Simulation summary

We ran hybrid DFT (HSE06) on interstitial Fe in wurtzite GaN in P63mc (charge +3, spin 5/2, about C3v symmetry, nucleus: Ga with 4 N at 1.88 to 2.06 Å and 1 Fe at 2.54 Å, 2.54 Å from the atom with the most spin, mean of 3 alike) (remark: the sign means little, as η is near 1) and found that its ⁶⁹Ga quadrupolar coupling constant C_Q is -43.6 MHz and its EFG asymmetry parameter η is 0.91.